Calculations on Y₄As₃N (space group Pm3̄m, cubic) with vdW-DF2 (remark: doubtful: the cell and its end members may not have kept one structure) yield an excess enthalpy over a mechanical mixture of Fm3̄m YN and Fm3̄m YAs of 294.3 meV atom⁻¹. Calculations on Y2AsN (space group P4/mmm) with HSE06 (remark: doubtful: the cell and its end members may not have kept one structure) yield an excess enthalpy over a mechanical mixture of Fm3̄m YN and Fm3̄m YAs of 495.2 meV atom⁻¹.